| Formula | Space group | Functional | Result |
|---|---|---|---|
| IrAuF6 | R-3 | DFT (PBEsol) | volume 14 Å³/atom |
| Zr₂Sn₂FeCo | P42₁2 | MS1 | calculated band gap 0.0 eV |